Crystal  Symmetry  System  Method  Remark  Defect formation energy [eV]
MoWS3Se  P3m1, No. 156  V_{W}^{0} defect (site 1 of 2), vs. pure elements, 36 atoms/cell  LDA  doubtful: it includes the strain energy of another functional's geometry  6.58